DFT results

tetragonal PaCrF$_{6}$ (I4/mmm) by r2SCAN+U => energy separation to the next valence band of the same spin 0.29 eV
monoclinic ZnCu$_{2}$SiSe$_{3}$S (Cm) by r2SCAN => principal EFG component V$_{zz}$ at the Cu site -1.95 ×10²¹ V/m², asymmetry parameter η of the Cu EFG tensor 0.61, unsigned quadrupole coupling constant (QCC) of Cu 10.4 MHz, highest nuclear quadrupole resonance frequency of copper 5.50 MHz, principal EFG component V$_{zz}$ at the Zn site 2.77 ×10²¹ V/m², asymmetry parameter η of the Zn EFG tensor 0.01
C6H3Li2N3O7 (P21) by r2SCAN + spin-orbit coupling => electronic band gap at the r2SCAN+SOC level 2.86 eV
trigonal Ga$_{2}$Pt$_{2}$PdAc (P-3m1) by r2SCAN => minimum platinum–gallium bond distance d$_{min}$ 2.54 Å, minimum palladium–gallium bond distance d$_{min}$ 2.76 Å, minimum actinium–platinum bond distance d$_{min}$ 3.27 Å
tetragonal InZnPt$_{6}$ (P4/mmm) by r2SCAN (remark: metallic, and in good metals electrons carry most of the heat) => K/μ 3.23, compressional wave velocity 4.21 km s⁻¹, shear-wave speed c$_{s}$ 1.97 km s⁻¹, mean sound speed 2.22 km s⁻¹, Θ$_{D}$ 265 K, minimum phonon thermal conductivity 0.73 W/m-K
orthorhombic AuMnAgO$_{4}$ (Imma) by HSE06 => largest magnitude of the magnetisation integrated over one Mn-centred atomic sphere 2.60 μ_B
Y2PtGa (P21/m) by r2SCAN => unscreened plasma frequency 3.06 eV, root-mean-square Fermi velocity 3.44 ×10⁵ m/s, figure of merit ρ$_{0λ}$ 19.4 ×10⁻¹⁶ Ω m², lowest Drude plasma frequency 2.55 eV, Drude plasma energy (maximum over directions) 3.31 eV, ρλ product along the best axis 17.0 ×10⁻¹⁶ Ω m²
Ti2Ir2PdCuAl2 (P-4m2) by r2SCAN => number of 3d electrons per copper atom in filled states 9.7, normalized first moment of the occupied Cu 3d projected density of states about E$_{F}$ -3.54 eV, number of 3p electrons per aluminum atom in filled states 2.5, normalized first moment of the occupied Al 3p projected density of states about E$_{F}$ -4.02 eV
orthorhombic ordered IrGa$_{0.5}$Al$_{1.5}$ (Pmc2$_{1}$) by r2SCAN => minimum iridium–aluminum bond distance d$_{min}$ 2.50 Å, minimum iridium–gallium bond distance d$_{min}$ 2.64 Å
cubic Al$_{3}$Ta$_{3}$C (Fd-3m) by r2SCAN => number of 5d electrons per tantalum atom in filled states 4.0, normalized first moment of the occupied Ta 5d projected density of states about E$_{F}$ -2.95 eV, number of 3p electrons per aluminum atom in filled states 2.3, normalized first moment of the occupied Al 3p projected density of states about E$_{F}$ -4.34 eV, number of 2p electrons per carbon atom in filled states 3.3, normalized first moment of the occupied C 2p projected density of states about E$_{F}$ -4.54 eV
CaGaGe (P63/mmc) by r2SCAN => minimum gallium–germanium bond distance d$_{min}$ 2.52 Å, minimum calcium–gallium bond distance d$_{min}$ 2.96 Å, minimum calcium–germanium bond distance d$_{min}$ 3.10 Å
orthorhombic Pt$_{4}$Y$_{5}$ (Pnma) by r2SCAN => stiffness coefficient c$_{44}$ 26.3 GPa, stiffness coefficient c$_{55}$ 25.1 GPa, stiffness coefficient c$_{66}$ 16.3 GPa
tetragonal CoTi$_{10}$Sb$_{5}$ (I422) by r2SCAN => bulk modulus K 125 GPa
TlHg5Cl11 (C2/m) by HSE06 => theoretical bandgap energy 3.7 eV
tetragonal PdNiCo$_{2}$ (P4/nmm) by r2SCAN => volume-specific absorption cross-section σ$_{abs}$/V of a small sphere in H₂O (400–700 nm) 14 μm²/μm³, volume-specific absorption cross-section σ$_{abs}$/V of a small sphere in H₂O (700–1350 nm) 3.3 μm²/μm³
triple perovskite Ta$_{2}$NiSr$_{3}$O$_{9}$ by r2SCAN+U => total magnetic moment per atom 0.0 μ_B/atom